Calculated properties

We ran HSE06 on r²SCAN+rVV10 geometries on ZnO:Mg (16.7 cat%), layered hexagonal structure with the layers fixed flat (wz (0001) in-plane lattice, ε$_{∥}$ = -2%, 1 SQS, Zn$_{40}$Mg$_{8}$O$_{48}$) (remark: not checked against measurements) and found that its valence-band edge referenced to that of the wurtzite film, with anion-site alignment is 0.11 eV and its ΔE$_{c}$ (conduction-band edge minus that of the wurtzite film, anion-referenced) is 0.22 eV.
We ran RPBE on r²SCAN geometries on copper impurity atoms dissolved in ZrC (Fm-3m) (element-rich limits at μ$_{i}$ = μ$_{i}$(pure element) or where a vacancy formation energy reaches zero, other compounds neglected) (remark: the same calculation in r2SCAN missed its lab check) and found that its Q (V_C mechanism, equilibrium, Zr-rich, from the most stable site) is 2.69 eV and its activation energy for C-vacancy-mediated diffusion at equilibrium under C-rich conditions, referenced to the most stable site is 3.57 eV.